OFR2 gives ZnGa2SiAs4 (I-42m) (biaxially strained by +1% in the (100) plane) a volume of 22.0 Å³ per atom.

TM predicts that sodium hexafluorotantalate (Fm-3m) has a volume of 18.0 Å³ per atom.

HSE gives MoSi3C4 (Cm) a volume of 10.9 Å³ per atom.

HSE gives NaAgAl2S4 (I-4) (biaxially strained by +2% in the (001) plane) a volume of 22.2 Å³ per atom.

r2SCAN+SOC gives Nb10SnPb (C2/m) a volume of 18.7 Å³ per atom.

HSE predicts that MoIr4Al5 (P4/mmm) has a volume of 13.6 Å³ per atom.

SevenNet-0 (machine-learned potential) gives ordered In0.5Al0.5P (R3m) a volume of 23.4 Å³ per atom.

GGA-PBEsol gives aluminium niobate (P2/c) (biaxially strained by -1% in the (100) plane) a volume of 9.9 Å³ per atom.

vdW-DF-cx gives YZrSn2 (Pm) a volume of 24.5 Å³ per atom.

rigid-ion Morse (force field) predicts that LiNbO3-type ZnSnO3 (R3c) (+0.75% uniaxial strain along [0001]) has a volume of 11.1 Å³ per atom.

r²SCAN gives GaAlBAs3 (Imm2) a volume of 19.6 Å³ per atom.

SCAN+rVV10 predicts that iron pernitride (Pnnm) (remark: doubtful: it relaxed to a cell whose proportions differ from the given one's by over 8%) has a volume of 8.0 Å³ per atom.